Simulation summary

## W substituting for Si at the (011) twin boundary in MnP-type NiSi, 3.01 solute atoms per nm²
LAK + Landauer transport results
remark: the same calculation in r2SCAN missed its lab check on pure metals' clean boundaries; the solute changed the boundary's structure; may not be converged
specific resistance added to the clean boundary's: 1.3 fΩ m²
specific resistance: 3.18 fΩ m²
mean electron reflection probability: 64.1 %
Landauer conductance per area: 0.2013 ×10¹⁵ S/m²

## Sn impurity in a Σ5(001) twist boundary of FCC Rh, replacing Rh, 2.77 solute atoms per nm²
PBEsol + Landauer transport results
remark: the same calculation in r2SCAN missed its lab check on pure metals' clean boundaries; may not be converged
specific resistance added to the clean boundary's: 0.174 fΩ m²
specific resistance: 0.595 fΩ m²
mean electron reflection probability: 58.4 %
Landauer conductance per area: 0.9823 ×10¹⁵ S/m²